rVV10 gives Bi4As2S3 (space group P-3m1) a CBM effective mass of 0.09 mₑ.

DFT (PBEsol) gives Na2LiCa6N3Se3 (space group C2/m) (+1.5% (100) biaxial strain) an atomic volume of 19.9 Å³/atom.